{"compound": "LaMgNi2Ga2", "space_group": "No. 164", "system": "P = 6 GPa", "method": "DFT-r2SCAN", "electronic density of states near the Fermi level (within about 0.2 eV) [states/eV per atom]": 0.543}
{"compound": "Co2PdPt5", "space_group": "I4/mmm", "method": "r2SCAN+rVV10", "electronic density of states near the Fermi level (within about 0.4 eV) [states/eV per atom]": 0.807, "spin polarization around the Fermi energy [%]": -22.59, "largest on-site spin moment [μ_B]": 2.267}